DFT results

The reaction N-SiH2(NMe2)* + NH3 → N-SiH2(NH2)* + HNMe2 (co-reactant's ligand exchange; following N-H* + SiH2(NMe2)2 → N-SiH2(NMe2)* + HNMe2; the grafted Si is bonded to one NH of the surface) on β-Si₃N₄(0001) (NH₂: 6.0/nm², NH: 6.0/nm²) (1.50 nm² supercell) was studied in HSE06-D3(BJ)//r2SCAN+rVV10 (remark: not checked against measurements), where its pre-reaction adsorption energy (negative = energetically favorable) equals -0.29 eV, its energy of the separated products relative to the separated reactants equals 0.12 eV, its E(adsorbed products before desorption) − E(separated reactants) equals -0.13 eV and its ΔE_des (gaseous product) equals 0.25 eV.
The etch step (*O)3Si(CH3) + HCl(g) → (*O)2SiCl(CH3) + *OH (HCl breaking the Si-O back bond) on α-cristobalite SiO₂(101) with a surface Si-CH₃ density of 4.9 nm⁻² (1.63 nm² surface cell) was studied in r2SCAN+rVV10 (remark: not checked against measurements), where its energy of adsorption before reaction (negative = favourable) equals -0.33 eV, its relative energy of the product (separated reactants = 0) equals 0.63 eV and its reaction energy ΔE at the best site identified (product minus isolated reactants) equals 0.06 eV.
Within rev-vdW-DF2//r2SCAN+rVV10, the etch step (*Ge)(*Si)SiCl2 + Cl(g) → (*Ge)SiCl3 + *Si• (Cl• breaking the Si-Si back bond; once the site has reacted with 1 Cl2) on Si₀.₅Ge₀.₅(100) (2×1) reconstruction with one Cl on each atom of the dimers (1.22 nm² surface cell) (remark: not checked against measurements; includes the strain of a crowded layer; one random arrangement of the alloy; without the halogen atom's spin-orbit coupling) is found to have an adsorption energy of the reactant in the initial state, negative when bound of -0.46 eV.
Within RPBE//r2SCAN+rVV10, the etch step (*Ge)(*Si)(*SiCl)SiCl + Cl(g) → (*Ge)(*SiCl)SiCl2 + *Si• (Cl• breaking the Si-Si back bond; Ge in place of one of the site's Si neighbours) on Si(100)-(2×1), with one Cl on each dimer atom (1.18 nm² cell) (remark: not checked against measurements; without the halogen atom's spin-orbit coupling) is found to have an adsorption energy of the reactant in the initial state, negative when bound of -0.14 eV and an energy of reaction, separated reactants to product of -0.72 eV.
Within HSE06-D3(BJ)//r2SCAN+rVV10 with a ωB97M-V cluster correction, the reaction Si2Cl6(g) + H* → SiCl3* + SiHCl3(g) (exchange with a surface group; the two bonds swap partners) at a surface Ge atom on (111) face of germanium capped with hydrogen atoms (1.25 nm² surface cell) (remark: not checked against measurements) is found to have a ΔE_ads before reaction (negative if bound) of -0.47 eV, an overall reaction energy, from separated reactants to separated products of -0.82 eV, an energy of reaction from isolated reactants to adsorbed products, before any product desorbs of -1.25 eV and an energy required to desorb the gaseous product of 0.43 eV.
The reaction Zn(C2H5)2(g) → ZnC2H5* + C2H5* (dissociative adsorption; ZnC2H5 goes to the As atom and C2H5 to the Al atom) at two bonded surface atoms (bare Al and bare As) on clean AlAs(110) (1.36 nm² cell) was studied in r2SCAN+rVV10 (remark: not checked against measurements), where its pre-reaction adsorption energy (negative = energetically favorable) equals -1.40 eV and its final-state energy referenced to the separated reactants equals -1.78 eV.
The reaction C3H8(g) → CH(CH3)2* + H* (dissociative adsorption; CH(CH3)2 goes to the In atom and H to the N atom) at two bonded surface atoms (bare In and bare N) on bare InN(10-10) surface (1.61 nm² surface cell) was studied in r2SCAN+rVV10 (remark: not checked against measurements), where its ΔE_ads before reaction (negative if bound) equals -0.54 eV and its product energy referenced to the separated reactants equals -1.70 eV.
The reaction N2H4(g) + CH3* → N2H3* + CH4(g) (exchange with a surface group; the molecule's H atom bonds to the surface group's C atom, and the rest of the molecule stays on the surface) at a surface Ga atom on H-terminated GaN(0001) apart from the reaction site (θ(H) = 3/4, H adsorbed on a neighbouring Ga atom, in-plane cell area 1.05 nm²) was studied in ωB97M-V//r2SCAN+rVV10 (remark: not checked against measurements), where its ΔE_ads before reaction (negative if bound) equals -2.32 eV, its overall reaction energy, from separated reactants to separated products equals -1.49 eV, its energy of reaction from isolated reactants to adsorbed products, before any product desorbs equals -1.89 eV and its energy required to desorb the gaseous product equals 0.40 eV.
Within rev-vdW-DF2//r2SCAN+rVV10, the reaction O-H* + GaCl3 → O-GaCl2* + HCl (first ligand exchange) on hydroxylated monoclinic HfO₂(-111) surface bearing 2.3 terminal OH and 2.3 bridging OH per nm² (1.31 nm² supercell) (remark: not checked against measurements) is found to have a pre-reaction adsorption energy (negative = energetically favorable) of -2.34 eV, an energy of the separated products relative to the separated reactants of -1.07 eV, an E(adsorbed products before desorption) − E(separated reactants) of -1.59 eV and a ΔE_des (gaseous product) of 0.53 eV.
Within RPBE//r2SCAN+rVV10, the etch step CH3F(g) → CH3 (on 1 O) + F (on 3 Y) (CH3F breaking its C-F bond) on bare bixbyite Y₂O₃(111) slab (1.94 nm² surface cell) (remark: not checked against measurements) is found to have an energy of adsorption before reaction (negative = favourable) of -0.26 eV and a relative energy of the product (separated reactants = 0) of -2.24 eV.
Within RPBE//r2SCAN+rVV10, the reaction Ni(CO)4 → Ni(CO)3* + CO* (dissociative adsorption) on clean platinum (111) surface (1.07 nm² surface cell) (remark: not checked against measurements; its electronic state is in doubt) is found to have a ΔE_ads before reaction (negative if bound) of -1.19 eV, a product energy referenced to the separated reactants of -1.52 eV and a ΔE_rxn from the separated reactants to the product, at the most favourable site found of -1.59 eV.
The reaction O-Ti(NMe2)3* + H2O → O-Ti(NMe2)2(OH)* + HNMe2 (co-reactant's ligand exchange; following O-H* + Ti(NMe2)4 → O-Ti(NMe2)3* + HNMe2; the grafted Ti is bonded to one O and one OH of the surface) on hydroxylated hexagonal La2O3(0001), with 10.0 OH per nm² (1.20 nm² cell) was studied in ωB97M-V//r2SCAN+rVV10 (remark: not checked against measurements), where its ΔE_ads before reaction (negative if bound) equals -0.68 eV, its overall reaction energy, from separated reactants to separated products equals -0.59 eV, its reaction energy for the lowest-energy site found, between separated reactants and separated products equals -0.71 eV, its energy of reaction from isolated reactants to adsorbed products, before any product desorbs equals -0.81 eV and its energy required to desorb the gaseous product equals 0.22 eV.
The reaction O-H* + InCl3 → O-InCl2* + HCl (first ligand exchange) on hydroxylated cubic bixbyite In₂O₃(111) with 3.4 bridging OH groups per nm² (1.78 nm² surface cell) was studied in ωB97M-V//r2SCAN+rVV10 (remark: not checked against measurements), where its ΔE_ads before reaction (negative if bound) equals -2.74 eV, its overall reaction energy, from separated reactants to separated products equals -0.49 eV, its reaction energy for the lowest-energy site found, between separated reactants and separated products equals -0.75 eV, its energy of reaction from isolated reactants to adsorbed products, before any product desorbs equals -0.90 eV and its energy required to desorb the gaseous product equals 0.42 eV.
The reaction H2(g) + Cl* → H* + HCl(g) (exchange with a surface group; the molecule's H atom bonds to the surface group's Cl atom, and the rest of the molecule stays on the surface) at a surface Ga atom on otherwise clean GaAs(111)A (2×2) (neighbouring As atom carrying H, lateral cell area 1.66 nm²) was studied in HSE06-D3(BJ)//r2SCAN+rVV10 (remark: not checked against measurements), where its ΔE_ads before reaction (negative if bound) equals -0.11 eV, its overall reaction energy, from separated reactants to separated products equals 1.19 eV, its energy of reaction from isolated reactants to adsorbed products, before any product desorbs equals 0.79 eV and its energy required to desorb the gaseous product equals 0.40 eV.
Within HSE06-D3(BJ)//r2SCAN+rVV10, the ligand transfer F* + In(CH3)3 → CH3* + InF(CH3)2, which hands CH3 to a top Mg atom (originally bonded to 5 F) on MgF2(110) (1.58 nm² cell) (remark: not checked against measurements) is found to have an adsorption energy of the reactant in the initial state, negative when bound of -1.17 eV.
The reaction MoOCl4 → MoOCl3* + Cl* (dissociative adsorption) on bare Al(111) (1.10 nm² cell) was studied in r2SCAN+rVV10 (remark: not checked against measurements), where its ΔE_ads before reaction (negative if bound) equals -3.34 eV and its product energy referenced to the separated reactants equals -3.52 eV.